Task: estimate the r²SCAN+U result for Mg2MoO4 [Pbca].
Answer: heat of formation -2.5 eV atom⁻¹